Simulation summary

ordered Ge₁.₅Si₁.₅N₄ (R-3m), In substitutional on Si, on 1 of 6 sublattice sites; PET-OMAD-S (machine-learned potential); ΔE_sub 6.20 eV
Zn₂SiO₄ (zinc silicate) (I-42d), Ga substitutional on Si, on 1 of 4 sublattice sites; PBE; ΔE_sub 5.15 eV
Ge₂Si (Pm), Ga substitutional on Si (site 2 of 4), on 1 of 8 sublattice sites; PBE; ΔE_sub 0.24 eV
Li₂TaNbO₆ (lithium tantalum niobium oxide) (R3), Zn substitutional on Li (site 1 of 2), on 1 of 8 sublattice sites; SCAN (remark: doubtful: it includes the strain energy of another functional's geometry); ΔE_sub 3.15 eV
LiCdC₁₂ (lithium cadmium carbide) (P6/mmm), Hg substitutional on Cd, on 1 of 4 sublattice sites; PBEsol; ΔE_sub -0.56 eV
Li-Ag compound Li₃Ag (P6₃/mmc), Cu substitutional on Li, on 1 of 18 sublattice sites; PBE (remark: doubtful: it includes the strain energy of another functional's geometry); ΔE_sub 0.19 eV
NaLiNb₂O₆ (sodium lithium niobium oxide) (R3), N substitutional on O (4-fold site), on 1 of 24 sublattice sites; SevenNet-0+D3(BJ) (machine-learned potential); ΔE_sub 4.94 eV
Ti4SSe7 (Pm), As substituting for Se (site 7 of 7), 1 in 28; PET-OMat-S (machine-learned potential) (remark: doubtful: it includes the strain energy of another functional's geometry); ΔE_sub 0.91 eV
FePb₂TaO₆ (iron lead tantalum oxide) (Fm-3m), Mg substitutional on Fe, on 1 of 4 sublattice sites; WC (remark: doubtful: it includes the strain energy of another functional's geometry); ΔE_sub -1.72 eV
diamond cubic Si (Fd-3m), B substituting for Si, 1 in 32; SevenNet-l3i5 (machine-learned potential); ΔE_sub 0.17 eV
ordered Cd₀.₇₅Zn₀.₂₅Se (P3m1), Ga substitutional on Cd (site 1 of 3), on 1 of 12 sublattice sites; PET-OMat-S (machine-learned potential); ΔE_sub 0.50 eV
ZrHf₃S₇Se (P1), Y substitutional on Hf (site 2 of 3), on 1 of 6 sublattice sites; LDA (remark: doubtful: it includes the strain energy of another functional's geometry); ΔE_sub 0.36 eV
BaN₂ (barium pernitride) (C2/c), Se substitutional on N, on 1 of 16 sublattice sites; r²SCAN; ΔE_sub 0.46 eV
Ga₄TeSeS₂ (P3m1), Br substitutional on Te, on 1 of 4 sublattice sites; r²SCAN+D4 (remark: doubtful: it includes the strain energy of another functional's geometry); ΔE_sub 0.18 eV
CdPbSSe (P3m1), Tl substitutional on Cd, on 1 of 9 sublattice sites; rev-vdW-DF2 (remark: doubtful); ΔE_sub 0.77 eV
ordered SnS₁.₅Te₀.₅ (P3m1), As substitutional on S (site 2 of 3), on 1 of 12 sublattice sites; r²SCAN (remark: doubtful: it includes the strain energy of another functional's geometry); ΔE_sub 1.55 eV
LiPSe₂ (Cc), I substitutional on Se (2-fold site), at a (100) biaxial strain of +2.4% (ordered structure's axes), site fraction 1/16; PBE; ΔE_sub 0.74 eV
HfTiC (hafnium titanium carbide) (Cmmm), vanadium substitutional on Ti, on 1 of 8 sublattice sites; PET-OMat-S (machine-learned potential); ΔE_sub 0.24 eV
Ag (elemental silver) (Fm-3m), substitutional Cd, on 1 of 27 sublattice sites; r²SCAN (remark: doubtful); ΔE_sub -0.35 eV
elpasolite-type AgKCs₂F₆, Ba substitutional on K, on 1 of 4 sublattice sites; PBEsol (remark: doubtful); ΔE_sub -4.54 eV
P2-type sodium cobalt oxide, Pt substitutional on Co, on 1 of 8 sublattice sites; PBE; ΔE_sub 2.80 eV
SnCd₂GeO₆ (R3), Al substitutional on Ge, on 1 of 4 sublattice sites; PBE+D3(BJ) (remark: doubtful: it includes the strain energy of another functional's geometry); ΔE_sub -2.14 eV
ZnMgSi₂O₆ (R3), In substitutional on Si (site 1 of 2), on 1 of 8 sublattice sites; LDA (remark: doubtful); ΔE_sub 6.66 eV
NaAlSi (sodium aluminum silicide) (P4/nmm), Sn substitutional on Al, on 1 of 8 sublattice sites; PET-OMAD-S (machine-learned potential); ΔE_sub 0.90 eV